DFT results

According to r²SCAN, the (100) surface of CaZn2Al2 (I4/mmm) (4.1 Å film) has a surface energy of 1.1 J/m2.

According to MS1, the (001) surface of YScPd (Pnma) (8.3 Å film) (remark: doubtful: it includes the strain energy of another functional's geometry) has a surface energy of 1.2 J/m2.

At the GGA-PBEsol level, the (100) surface of HfFeNiSi2 (I-4m2) (5.5 Å film) shows a surface energy of 2.7 J/m2.

At the rigid-ion Morse (force field) level, the (010) surface of strontium orthogermanate (Sr2GeO4) (Fddd, no. 70) (t_film = 5.2 Å) shows a surface energy of 0.6 J/m2.

According to r²SCAN, the (001) surface of RhAsP (P2_1/c, no. 14) (t_film = 11.0 Å) has a surface energy of 1.3 J/m2.

At the PET-OMat-S (machine-learned potential) level, the (11-20) surface of tin zirconium bromide (SnZrBr6) (R-3, no. 148) (t_film = 17.1 Å) shows a surface energy of 0.1 J/m2.

At the GGA-PBEsol level, the (001) surface of intermetallic LaPt2Zn4 (P4_2/mnm, no. 136) (t_film = 10.5 Å) shows a surface energy of 1.4 J/m2.

At the GGA-PBEsol level, the (101) surface of intermetallic V5Pt4Ni (P4/mmm, no. 123) (t_film = 10.5 Å) shows a surface energy of 3.0 J/m2.

According to GGA-PBEsol, the (100) surface of AuSn4Sb2 (C2/m) (5.9 Å film) has a surface energy of 0.2 J/m2.

According to r²SCAN, the (001) surface of dilithium oxide (Li2O) (P4_2/mnm, no. 136) (t_film = 18.4 Å) has a surface energy of 1.3 J/m2.

At the EAM (force field) level, the (11-20) surface of intermetallic Co3Pd2Ni3 (R3m, no. 160) (t_film = 6.4 Å) shows a surface energy of 1.9 J/m2.

At the HSE level, the (110) surface of intermetallic Sc2NiGa (P4/mmm, no. 123) (t_film = 6.8 Å) (remark: doubtful: it includes the strain energy of another functional's geometry) shows a surface energy of 1.4 J/m2.

According to r²SCAN, the (100) surface of cesium aluminum telluride (CsAlTe2) (I4/mcm, no. 140) (t_film = 13.4 Å) has a surface energy of 0.2 J/m2.

According to r2SCAN+SOC, the (100) surface of yttrium osmium silicide (YOs2Si2) (I4/mmm, no. 139) (t_film = 4.1 Å) (remark: doubtful: it includes the strain energy of another functional's geometry) has a surface energy of 2.5 J/m2.

At the r²SCAN level, the (010) surface of Ba3Al2Ge4 (C2/m) (6.5 Å film) (remark: doubtful: it includes the strain energy of another functional's geometry) shows a surface energy of 0.8 J/m2.

At the r2SCAN+D3(BJ)-ATM level, the (100) surface of ZnIn2GeN4 (I-42m) (11.9 Å film) (remark: doubtful: it includes the strain energy of another functional's geometry) shows a surface energy of 2.7 J/m2.

At the DFT-LDA level, the (11-20) surface of VS (P-6m2) (10.9 Å film) (remark: doubtful: it includes the strain energy of another functional's geometry) shows a surface energy of 1.9 J/m2.

At the HSE level, the (110) surface of inverse Heusler Fe2CoSi (F-43m) (7.8 Å film) (remark: doubtful: it includes the strain energy of another functional's geometry) shows a surface energy of 1.5 J/m2.

At the DFT-LDA level, the (11-20) surface of Sc3GeS2 (P-3m1, no. 164) (t_film = 7.4 Å) (remark: doubtful: it includes the strain energy of another functional's geometry) shows a surface energy of 1.5 J/m2.

According to GGA-PBEsol, the (100) surface of magnesium tin selenide (Mg3SnSe4) (I-42m, no. 121) (t_film = 6.1 Å) has a surface energy of 0.6 J/m2.

According to HSE, the (100) surface of vanadium copper oxide (VCu3O6) (Cmc2_1, no. 36) (t_film = 7.9 Å) has a surface energy of 0.6 J/m2.

At the HSE level, the (101) surface of intermetallic FeCo4 (I4/m, no. 87) (t_film = 7.6 Å) (remark: doubtful: it includes the strain energy of another functional's geometry) shows a surface energy of 2.4 J/m2.

According to HSE, the (110) surface of intermetallic MgLaAgIn (F-43m, no. 216) (t_film = 7.7 Å) (remark: doubtful: it includes the strain energy of another functional's geometry) has a surface energy of 0.8 J/m2.

According to r²SCAN, the (001) surface of B19 VPt (t_film = 9.5 Å) has a surface energy of 2.2 J/m2.